{"formula": "monoclinic HfO2", "case": "defect pair of niobium substituting for hafnium and yttrium substituting for hafnium, charge -1, spin 1/2, about C1 symmetry, nucleus: O with 1 Nb at 2.02 Å and 2 Hf at 2.07 to 2.12 Å, 2.02 Å from the atom with the most spin", "xc": "PBEsol on HSE06 geometries", "remark": "the sign means little, as η is near 1", "¹⁷O NQCC [MHz]": -1.38}
{"formula": "α-Al2O3", "case": "defect pair of gallium substituting for aluminum and an oxygen-site vacancy, charge +1, spin 1/2, about C1 symmetry, nucleus: O with 3 Al at 1.86 to 1.97 Å and 1 Ga at 1.90 Å, 1.9 Å from the atom with the most spin", "xc": "r2SCAN on HSE06 geometries", "remark": "this charge is never the stable one; the sign means little, as η is near 1", "¹⁷O NQCC [MHz]": 2.61}
{"formula": "monoclinic ZrO2", "sg": "P21/c", "case": "La on Zr's site next to interstitial H, charge +1, spin 1/2, about C1 symmetry, nucleus: O with 2 Zr at 2.06 to 2.13 Å, 1 O at 2.10 Å and 1 La at 2.35 Å, with the most spin", "xc": "r2SCAN on HSE06 geometries", "remark": "a lower, rearranged state exists", "¹⁷O NQCC [MHz]": -7.40, "integrated spin magnetization in the atom's Voronoi volume [electrons]": 0.464}